First-principles data

excess Sb atom dissolved in OSG (SiCOH) with 1 methyl : 3 Si, defect charge +2, E_F at mid-gap, mean over cells (lowest-energy site in each) / HSE06 on r2SCAN geometries (remark: not checked against measurements; the glass is a bond-switching model) / insertion energy relative to an isolated Sb atom 2.55 eV
amorphous InGaZnO4 with 6.9 OH per nm², N atom (in C4H13N2OSn; bonded to 2 C and Sn) of the adsorbed product of the step O-Sn(NMe2)3* + H2O → O-Sn(NMe2)2(OH)* + HNMe2 (earlier: Sn(NMe2)4 binds at O-H and loses NMe2 as HNMe2), coverage 0.86 per nm² / r2SCAN ΔSCF on r2SCAN+rVV10 geometries (remark: not checked against measurements; one small patch, and a learned potential made the glass; the surface is metastable, as it has a lower form; the product may have lower forms) / XPS chemical shift of N 1s relative to nitrogen bonded to 2 C and Sn in gaseous tetrakis(dimethylamino)tin -1.34 eV / initial-state N 1s binding-energy shift vs. N bound to 2 C and Sn in gas-phase TDMASn -0.47 eV / final-state component of the N 1s XPS shift relative to N with 2 C and Sn neighbors in gaseous tetrakis(dimethylamido)tin -0.87 eV
H:3C-SiC(001) (2×1 reconstruction), reaction Al(CH3)3(g) + H* → Al(CH3)2* + CH4(g) (exchange with a surface group; the two bonds swap partners) at a surface Si atom, cell cross-section 1.52 nm² parallel to the surface / HSE06-D3(BJ)//r2SCAN+rVV10 (remark: not checked against measurements) / adsorption energy prior to reaction, negative for binding -0.63 eV / E(separated products) − E(separated reactants) -0.76 eV / energy of reaction from isolated reactants to adsorbed products, before any product desorbs -0.95 eV / desorption energy E_des (gaseous product) 0.19 eV
N-substituted o-ZrO2 (Pca2₁, polar) with N on 3.12% of anion sites and compensating vacancies on 1.56% of O sites, (001) film at -2% biaxial strain, Zr32O61N2 cell, lowest unconstrained path found for polarization reversal in 32 formula units / r2SCAN+rVV10 / volume per cation site at the transition state 33.07 Å^3 / theoretical electronic band gap (at the transition state) 3.88 eV
HfO2 on InGaZnO4 (both amorphous), O atom (bonded to 3 Hf at 2.10 to 2.13 Å; 4.4 Å from the defect's centre; 4.4 Å into the amorphous HfO2 from the interface) at interstitial O (charge -2; 5.8 Å into the amorphous HfO2 from the interface) in a stack / HSE06 ΔSCF (remark: atoms' shifts narrowly missed their lab check; one small model of the interface; includes a wider rearrangement of the stack; atoms move off their sites) / O 1s core-level shift relative to the same atom in the defect-free structure 0.48 eV
Ga-Zn-O in the amorphous phase (Ga:Zn at. ratio 2:1), Ga atom (bonded to 4 O; 2.99 Å from the defect) at an O vacancy holding one H (charge +1; as H on metal; the missing O was bonded to 2 Ga and 1 Zn; nearest metals Zn at 1.7 Å, Ga at 1.8 Å, Ga at 3.1 Å, Ga at 3.3 Å and Ga at 3.3 Å) / r²SCAN (remark: such values missed their lab check; a learned potential made the glass) / ⁷¹Ga quadrupole coupling constant (C_Q) -17.0 MHz / EFG asymmetry parameter η 0.44
Ga-Zn-O in the amorphous phase (Ga:Zn at. ratio 1:5), Zn atom (neighbours O at 1.95, 1.98, 1.99 and 2.09 Å; nearest metal Zn at 2.81 Å; 2.42 Å from the defect) at interstitial H (charge +1; as a hydroxyl; nearest metals Zn at 2.4 Å, Zn at 2.5 Å, Zn at 2.5 Å, Zn at 2.6 Å and Zn at 2.6 Å) / r2SCAN ΔSCF (remark: not checked against measurements; a learned potential made the glass; without the cell's charged background, about 0.2 eV higher per unit of positive charge) / ΔE_B(Zn 2p) with respect to the pristine-film Zn average 0.44 eV
SiH2CH3 adsorbed on Ni/Si-terminated NiSi(111) precovered with 1.9 (Cp) per nm², 1.54 nm² cell / rev-vdW-DF2 (remark: this method missed its lab check on clean surfaces) / formation energy E_f with respect to gaseous CH4, SiH4 and H2 -0.73 eV
Al-substituted CdTe (F-43m, 6.25% Al occupancy on the Cd site, 9.0×10²⁰ cm⁻³), non-SOC calculation, ordered array of charge-neutral dopants, undoped r2SCAN+rVV10 cell parameters / LAK on r2SCAN geometries (remark: not checked against measurements; the sampled k-points may miss some valleys) / Fermi level position with respect to the conduction band edge (E_F − E_c) 1.053 eV
AlCl2I on Al/Cu-terminated η2-CuAl(001) (axis setting b < c < a) / RPBE//rev-vdW-DF2 (remark: the same calculation in rev-vdW-DF2 missed its lab check) / energy of adsorption (negative = exothermic) -1.39 eV / formation energy taking Al(s), HCl(g), HI(g) and H2(g) as the reference states -4.20 eV
aqueous [Ca(C10H12N2O8)(H2O)2]²⁻, dodecahedral, singlet, ligand bound by 2 amine N and 4 carboxyl O; ligand, in any protonation state: ethylenediaminetetraacetate / B3LYP-D4/C-PCM with no outer waters / maximum harmonic frequency ω_max 3846 1/cm
monoclinic HfO2 (space group P21/c), interstitial W, net spin 1 μB at charge +1 and 0 μB at charge 0 / HISS (remark: the spin is unsure; such values missed their lab check) / reorganization energy in charge state +1, from the optimized geometry of charge state 0 0.94 eV / HR factor, q = +1, starting at the q = 0 geometry 28 / effective phonon energy ħΩ in charge state +1, along the +1/0 configuration coordinate 27 meV / reorganization energy in charge state 0, from the optimized geometry of charge state +1 0.85 eV / HR factor, q = 0, starting at the q = +1 geometry 25 / effective phonon energy ħΩ in charge state 0, along the +1/0 configuration coordinate 26 meV
Co_5 on clean monoclinic WO3(001), minimum-energy configuration found, non-reacted with the surface / r2SCAN+rVV10 (remark: this method missed its lab check) / E_bind per atom, free-atom reference (positive = stable) 3.62 eV / E_frag (3 + 2 atoms, fragments adsorbed) -0.45 eV
amorphous Si2N2O surface with NH2, OH and NH densities of 1.7, 3.4 and 3.4 nm⁻², respectively, O atom (bonded to N of the surface; accepting an H bond from O) of reacted O3 (split into O2 (on Si) and H2NO (with NH2 from the slab, with no bond to the surface)), adsorption density 0.85 nm⁻² / r2SCAN on r2SCAN+rVV10 geometries (remark: one small patch, and a learned potential made the glass; the surface is metastable, as it has a lower form; other products may be lower; less sure, as electrons probably drifted into a level that the hole pulls down) / Bader charge on core-ionised O, counting the hole's positive charge -0.29 e / gain in QTAIM electron population of the adsorbate due to the core hole (exaggerates the charge transfer) 0.56
N2H4 adsorbed on the MeCp-precovered Rh(111) surface (1.9 MeCp/nm²), 1.57 nm² of surface per periodic cell / rev-vdW-DF2 (remark: this method missed its lab check on clean surfaces; the clean surface's cell may differ in width) / change in adsorption energy relative to the clean surface (positive = weaker binding) 0.42 eV
Ni2Al3 (space group P-3m1), Zr diffusion via vacancies, Ni-substitutional, in a pair with V_Ni, rich limits at Δμ_i = 0 or zero vacancy formation energy, whichever is reached first, without other compounds / optB86b-vdW on r2SCAN geometries (remark: the same calculation in r2SCAN missed its lab check; an upper bound; diffusion in real samples may be far faster) / Ni-rich activation energy for diffusion via equilibrium vacancies 3.77 eV / Al-rich activation energy for diffusion via equilibrium vacancies 2.23 eV